{"compound": "tetragonal Si₃CGe₂", "space_group": "I-4m2, tetragonal", "system": "neutral C_Ge, 30-site supercell, all Δμ = 0 relative to the elemental phases", "method": "PBEsol", "formation energy [eV]": -0.05}
{"compound": "orthorhombic InGa₃Al₂P₆", "space_group": "Pmm2, orthorhombic", "system": "neutral V_P (site 3 of 4), 24-site supercell, all Δμ = 0 relative to the elemental phases", "method": "PBEsol", "formation energy [eV]": 3.51}
{"compound": "rhombohedral Ga₄Al₃Sb₇", "space_group": "R3m, rhombohedral", "system": "neutral V_Sb (site 3 of 7), 42-site supercell, all Δμ = 0 relative to the elemental phases", "method": "r²SCAN+rVV10", "remark": "doubtful: it includes the strain energy of another functional's geometry", "formation energy [eV]": 3.84}
{"compound": "Ga₃Te₂Se", "system": "neutral Ga_Te (site 1 of 4) in a sheet, 36-site supercell, all Δμ = 0 relative to the elemental phases", "method": "PBEsol", "remark": "doubtful", "formation energy [eV]": 2.13}